crystal; symmetry; functional; result; lab value
BaO; F-43m; RPA@r2SCAN; formation energy -2.67 eV per atom; BaO (rock salt, Fm-3m): formation enthalpy = -133 kcal/mol, or -2.88 eV/atom
C15 Co2Nb; -; BLYP; density of states within about 0.2 eV of the Fermi level 1.750 states/eV per atom; -
Mn3N; P-6m2; DFT (LDA); formation energy -0.51 eV per atom; Mn3N (phase not stated): formation enthalpy = -31.2 kcal/mol (298 K)
W2HgZn3O8; P1; DFT (LDA); calculated band gap 1.04 eV; -